DFT results

We ran r²SCAN on Mn1 Pd1 Se4 Ti1 (Cm) and found that its E_f is -0.85 eV per atom.
We ran r²SCAN on Ge1 Mg4 Pt2 Si1 (P-6m2) and found that its Pt 5d PDOS at E_F (states/eV/Pt atom) is 0.13, its Ge 4s PDOS at E_F (states/eV/Ge atom) is 0.044, its Ge 4p PDOS at E_F (states/eV/Ge atom) is 0.33 and its Si 3p PDOS at E_F (states/eV/Si atom) is 0.36.